r2SCAN run on non-crystalline In–Ga–Zn oxide with [In]:[Ga]:[Zn] = 2:3:1, In atom (bonded to 5 O; 2.60 Å from the defect) at an O vacancy with one H 2.5 Å away (charge -1; as H on metal; the missing O was bonded to 2 In, 1 Ga and 1 Zn; the metals nearest to the vacant site are In at 1.6 Å, Ga at 1.7 Å, Zn at 2.3 Å, In at 2.6 Å and In at 3.5 Å) (remark: such values missed their lab check, which had only other elements; a learned potential made the glass; metals trap two of the electrons, and in HSE06 such forms are almost never as stable as charge +1) finished: quadrupole coupling C_Q of ¹¹⁵In = -208 MHz, field-gradient asymmetry η = 0.58
r²SCAN on HSE06 geometries run on Si2N2O (Cmc21), C on N's site next to O on N's site, charge +1, spin 1/2, about C1 symmetry, nucleus: Si with 1 O at 1.61 Å, 2 N at 1.72 to 1.73 Å and 1 C at 1.81 Å, 1.81 Å from the atom with the most spin finished: net spin on the atom (in its Voronoi cell) = 0.007 electrons
G0W0@ωB97X-D3(BJ)//ωB97X-D3(BJ) run on gaseous ZnMe(NiPr2), name: (diisopropylamido)(methyl)zinc (remark: not checked against measurements) finished: binding energy of occupied level 20 (counted from the highest, with levels of like energy grouped) = 19.3 eV, binding energy of occupied level 21 (counted from the highest, with levels of like energy grouped) = 21.6 eV, binding energy of occupied level 22 (counted from the highest, with levels of like energy grouped) = 22.2 eV, binding energy of occupied level 23 (counted from the highest, with levels of like energy grouped) = 22.8 eV, binding energy of occupied level 24 (counted from the highest, with levels of like energy grouped) = 24.8 eV, binding energy of occupied level 25 (counted from the highest, with levels of like energy grouped) = 27.1 eV
r²SCAN+rVV10 run on bare ruthenium (0001) substrate, gain peak (mostly the symmetric C-H stretch of CH3 bonded to Pt) in the infrared difference spectrum (after less before, reacting groups only, field normal to the surface, 20 cm-1 line width) of the step Pt(MeCp)Me3 → C9H15Pt* + H* (Pt(MeCp)Me3 dissociates at a C-H bond of the ring's methyl), cell area 1.0 nm² (remark: such values missed their lab check in r2SCAN+rVV10; the product may have lower forms) finished: harmonic wavenumber = 3008 cm-1
harmonic transition-state theory on optB88-vdW//rev-vdW-DF2 run on acac dissociation from adsorbed Rh(acac)(CO)2 into Rh(CO)2* + acac* on B-precovered Rh(211) (11.2 B/nm²), 1.78 nm² cell, acac: acetylacetonate (remark: the same calculation in rev-vdW-DF2 missed its lab check on clean surfaces' barriers; the surface itself rearranges; no saddle, and the path may rise further; may be too fast, as any rise to the separated fragments isn't counted) finished: log10 of the forward rate constant in s⁻¹ (200 °C) = 4.4, log10 of the forward rate constant in s⁻¹ (300 °C) = 5.9, log10 of the forward rate constant in s⁻¹ (400 °C) = 7.0
LAK on r²SCAN geometries run on a-InGaZnO4, Zn atom (bonded to 4 O; to 5 O without the defect; 3.60 Å from the defect) at an O vacancy with one H 2.3 Å away (charge -1; as H on metal; the missing O was bonded to 3 In and 1 Ga; the metals nearest to the vacant site are In at 1.9 Å, In at 1.9 Å, Ga at 2.1 Å, In at 2.6 Å and Ga at 3.6 Å) (remark: such values missed their lab check; a learned potential made the glass; it may ionize in a larger cell; metals trap two of the electrons, and in HSE06 such forms are almost never as stable as charge +1) finished: quadrupole coupling C_Q of ⁶⁷Zn = 31.0 MHz
rev-vdW-DF2 run on bare Re(0001), ordered monolayer of the phosphonic acid C4H11O3P (R-PO(OH)2 → RPO3H* + ½ H2, R = butyl), 5.08 molecules per nm², 1 per cell (remark: this kind of calculation missed its lab check; such tilts were far too large) finished: tilt of the tails from the surface normal = 38 degrees
ωB97X-D3(BJ) run on oxidative addition [Rh(Me-amd)(CO)] + HF → [RhH(Me-amd)F(CO)] in the gas phase, Me-amd: N,N'-dimethylacetamidinate finished: Hirshfeld charge on the Rh in the first reactant = 0.21 e, F-H distance (reacting bond in the second reactant) = 0.93 Å, F-H Mayer bond order (reacting bond in the second reactant) = 0.97, Hirshfeld charge on the F in the second reactant = -0.22 e
r²SCAN+rVV10 on r²SCAN geometries run on Si(100)-(2×1), with one Cl on each dimer atom, after 6.8 exchanges per nm² of Cl for F, one impact of a neutral 25 eV Ar atom, incident along the normal, aimed at a point 0.1 Å from the highest Si atom, on a line that passes 0.59 Å from F 1.5 Å above the top and 0.10 Å from Si at the top, slab at 0 K, at the moment of the greatest force on the projectile (remark: not checked against measurements; one trajectory, not a mean) finished: potential energy (relative to the slab at rest and the projectile far away) = 8.33 eV
HSE06 on r²SCAN geometries run on a-InZnO (In:Zn = 2:1), In atom (bonded to 4 O and 1 H; to 5 O without the defect; 2.08 Å from the defect) at an O vacancy holding two H (charge +2; as one H on metal and a hydroxyl; the missing O was bonded to 3 In and 1 Zn; nearest metals In at 2.1 Å, In at 2.1 Å, In at 2.6 Å, Zn at 2.9 Å and In at 3.2 Å) (remark: such values missed their lab check, which had only other elements; a learned potential made the glass) finished: quadrupole coupling C_Q of ¹¹⁵In = -167 MHz
PBEsol on rescaled r²SCAN geometries run on Mo (Im-3m, no. 229), interstitial nitrogen atom paired with a substitutional phosphorus atom on the molybdenum site, 108-site supercell, pair separation 3.52 Å, 2 common host neighbors, N coordinated by 6 Mo (remark: not checked against measurements; the interaction reaches far, so further shells and periodic images may matter) finished: binding energy (positive if they attract) = 0.130 eV
r²SCAN+rVV10 on rev-vdW-DF2 geometries run on adsorbate-free Pt(111) surface, ordered monolayer of the phosphonic acid C18H39O3P (R-PO(OH)2 → RPO3* + H2, R = octadecyl), molecules packed at 4.28 per nm², 2 to a cell (remark: this kind of calculation missed its lab check; such changes were mostly too negative) finished: change in work function on coating = -1.44 eV